First-principles data

DFT-r2SCAN run on LiTiPtIn (F-43m) finished: volume per atom = 15.8 Å^3/atom